DFT-r2SCAN predicts that a Ga atom (bonded to 4 O; 3.93 Å from the defect) at an O vacancy (charge 0; the missing O was bonded to 1 In, 1 Ga and 2 Zn; nearest metals Ga at 1.5 Å, Zn at 1.7 Å, In at 2.3 Å, Zn at 2.6 Å and Zn at 3.3 Å) in amorphous InGaZnO4 (remark: not checked against measurements; a learned potential made the glass; with the core hole its sign may differ) has an initial-state Ga 1s core-level shift (CLS) from the mean Ga binding energy in the defect-free film of 0.28 eV and an initial-state contribution to the Ga 1s binding energy shift, referenced to the same atom with no defect present of -0.05 eV.
DFT-r2SCAN gives a Ga atom (with a share of the trapped electrons; neighbours O at 1.87, 1.87 and 1.97 Å; nearest metal Ga at 2.45 Å; 1.27 Å from the defect) at an O vacancy (charge 0; the missing O was bonded to 3 Ga; nearest metals Ga at 1.3 Å, Ga at 1.7 Å, Ga at 3.0 Å, Ga at 3.2 Å and Ga at 3.3 Å) in amorphous Ga2O3 (remark: not checked against measurements; a learned potential made the glass; includes a lasting rearrangement of the glass; with the core hole its sign may differ) an initial-state Ga 1s core-level shift (CLS) from the mean Ga binding energy in the defect-free film of 0.41 eV and an initial-state contribution to the Ga 1s binding energy shift, referenced to the same atom with no defect present of 0.57 eV.
DFT-r2SCAN predicts that a Ga atom (with a share of the trapped electrons; neighbours O at 1.84, 1.90 and 2.01 Å; nearest metal Zn at 2.54 Å; 1.53 Å from the defect) at an O vacancy (charge 0; the missing O was bonded to 1 In, 1 Ga and 1 Zn; nearest metals Ga at 1.5 Å, Zn at 1.6 Å, In at 2.1 Å, In at 3.2 Å and In at 3.4 Å) in amorphous In-Ga-Zn oxide (In:Ga:Zn = 4:2:3) (remark: not checked against measurements; a learned potential made the glass; with the core hole its sign may differ) has an initial-state Ga 1s core-level shift (CLS) from the mean Ga binding energy in the defect-free film of 0.34 eV and an initial-state contribution to the Ga 1s binding energy shift, referenced to the same atom with no defect present of 0.29 eV.
DFT-r2SCAN predicts that a Ga atom (bonded to 4 O; 3.97 Å from the defect) at an O vacancy holding one H (charge -1; as H on metal; the missing O was bonded to 3 In and 1 Ga; nearest metals Ga at 2.3 Å, In at 2.3 Å, In at 2.4 Å, In at 2.5 Å and Zn at 3.1 Å) in amorphous In-Ga-Zn oxide (In:Ga:Zn = 1:2:1) (remark: not checked against measurements; a learned potential made the glass; it may ionize in a larger cell; metals trap two of the electrons, and in HSE06 such forms are almost never as stable as charge +1; includes a lasting rearrangement of the glass; without the cell's charged background, about 0.2 eV higher per unit of positive charge; with the core hole its sign may differ) has an initial-state Ga 1s core-level shift (CLS) from the mean Ga binding energy in the defect-free film of -0.24 eV and an initial-state contribution to the Ga 1s binding energy shift, referenced to the same atom with no defect present of -0.23 eV.
DFT-r2SCAN predicts that a Ga atom (bonded to 4 O; 2.88 Å from the defect) at interstitial H (charge +1; as a hydroxyl; nearest metals In at 2.6 Å, In at 2.7 Å, Ga at 2.8 Å, In at 2.8 Å and Ga at 2.9 Å) in amorphous In-Ga oxide (In:Ga = 1:1) (remark: not checked against measurements; a learned potential made the glass; without the cell's charged background, about 0.2 eV higher per unit of positive charge; with the core hole its sign may differ) has an initial-state Ga 1s core-level shift (CLS) from the mean Ga binding energy in the defect-free film of 0.40 eV and an initial-state contribution to the Ga 1s binding energy shift, referenced to the same atom with no defect present of 0.15 eV.
DFT-r2SCAN gives a Ga atom (bonded to 4 O; 3.50 Å from the defect) at an O vacancy holding two H (charge 0; as two H on metals; the missing O was bonded to 1 Ga and 3 Zn; nearest metals Ga at 1.8 Å, Zn at 2.0 Å, Zn at 2.2 Å, Zn at 2.2 Å and Ga at 3.0 Å) in amorphous In-Ga-Zn-O (In:Ga:Zn = 1:3:2) (remark: not checked against measurements; a learned potential made the glass; with the core hole its sign may differ) an initial-state Ga 1s core-level shift (CLS) from the mean Ga binding energy in the defect-free film of 0.06 eV and an initial-state contribution to the Ga 1s binding energy shift, referenced to the same atom with no defect present of 0.14 eV.
DFT-r2SCAN predicts that a Ga atom (bonded to 4 O; to 5 O without the defect; 2.16 Å from the defect) at an O vacancy holding one H (charge +1; as H on metal; the missing O was bonded to 4 Ga; nearest metals Ga at 1.8 Å, Ga at 2.0 Å, Ga at 2.2 Å, Ga at 2.2 Å and Ga at 3.3 Å) in In-Ga-O in the amorphous phase (In:Ga at. ratio 1:2) (remark: not checked against measurements; a learned potential made the glass; without the cell's charged background, about 0.2 eV higher per unit of positive charge; with the core hole its sign may differ) has an initial-state Ga 1s core-level shift (CLS) from the mean Ga binding energy in the defect-free film of 0.05 eV and an initial-state contribution to the Ga 1s binding energy shift, referenced to the same atom with no defect present of 0.34 eV.
DFT-r2SCAN predicts that a Ga atom (neighbours O at 1.83, 1.83, 1.90 and 1.93 Å; nearest metal Ga at 2.82 Å; 3.17 Å from the defect) at interstitial H (charge +1; as a hydroxyl; nearest metals Ga at 2.5 Å, Ga at 2.5 Å, Ga at 2.7 Å, Ga at 2.8 Å and Ga at 3.1 Å) in In-Ga-O in the amorphous phase (In:Ga at. ratio 1:5) (remark: not checked against measurements; a learned potential made the glass; without the cell's charged background, about 0.2 eV higher per unit of positive charge; with the core hole its sign may differ) has an initial-state Ga 1s core-level shift (CLS) from the mean Ga binding energy in the defect-free film of 0.45 eV and an initial-state contribution to the Ga 1s binding energy shift, referenced to the same atom with no defect present of 0.51 eV.
DFT-r2SCAN predicts that a Ga atom (neighbours O at 1.80, 1.84, 1.85 and 1.87 Å; nearest metal Zn at 2.87 Å) in amorphous In-Ga-Zn oxide (In:Ga:Zn = 3:1:2) (defect-free, quenched sample 3) (remark: not checked against measurements; a learned potential made the glass) has an initial-state Ga 1s core-level shift (CLS) from the mean Ga binding energy in the defect-free film of -0.28 eV.
DFT-r2SCAN gives a Ga atom (with a share of the trapped electrons; neighbours O at 1.92, 1.92, 1.96 and 2.02 Å; nearest metal Ga at 2.65 Å; 2.22 Å from the defect) at an O vacancy holding one H (charge -1; as H on metal; the missing O was bonded to 1 In and 2 Ga; nearest metals Ga at 2.0 Å, In at 2.1 Å, Ga at 2.2 Å, Ga at 2.6 Å and Ga at 3.4 Å) in amorphous In-Ga-Zn oxide (In:Ga:Zn = 2:3:1) (remark: not checked against measurements; a learned potential made the glass; it may ionize in a larger cell; metals trap two of the electrons, and in HSE06 such forms are almost never as stable as charge +1; without the cell's charged background, about 0.2 eV higher per unit of positive charge; with the core hole its sign may differ) an initial-state Ga 1s core-level shift (CLS) from the mean Ga binding energy in the defect-free film of -0.44 eV and an initial-state contribution to the Ga 1s binding energy shift, referenced to the same atom with no defect present of 0.01 eV.
DFT-r2SCAN predicts that a Ga atom (neighbours O at 1.82, 1.82, 1.85 and 1.96 Å; nearest metal Ga at 3.17 Å) in amorphous In-Ga-Zn-O (In:Ga:Zn = 2:2:1) (defect-free, quenched sample 5) (remark: not checked against measurements; a learned potential made the glass) has an initial-state Ga 1s core-level shift (CLS) from the mean Ga binding energy in the defect-free film of -0.16 eV.